First-principles data

compound; space group; case; experiment; theory; result
WS2 (tungsten sulfide); -; two-dimensional crystal; -; revPBE; EA 3.81 eV
monoclinic Y2GaAlN4 (yttrium gallium aluminum nitride); Cm; (010) slab, t_film = 5.2 Å; -; PBEsol; "mean distance to the closest neighbouring atom 1.953 Å; height difference between the highest and lowest nuclei in the film 3.787 Å; shortest interatomic contact 1.813 Å"
monoclinic GaAlSb2 (gallium aluminum antimonide); Cm; (010) slab, t_film = 8.8 Å; -; HSE06@PBE; calculated band gap 1.26 eV
wurtzite GaP(11-20); P63mc; t_film = 3.8 Å; GaP (F-43m): ionisation energy = 5.83 eV (photothreshold); HSE06@PBE; VBM depth below vacuum 6.28 eV